DFT-HSE06 predicts that Ag₂GeS₂Se in No. 36 has a lattice constant a of 12.04 Å, a lattice constant b of 7.149 Å, a lattice constant c of 6.656 Å, a density of 5.004 g/cm³, a mean distance to the nearest neighbour of 2.342 Å and a mean distance from Se to its 4 nearest neighbours of 2.591 Å.